Na2Si25C24H15I [P1] by r2SCAN => formation energy -0.26 eV atom⁻¹
strontium hafnium zirconium oxide Sr2HfZrO6 [P2_1/c] by r2SCAN => rigidity modulus 93 GPa, E-modulus 235 GPa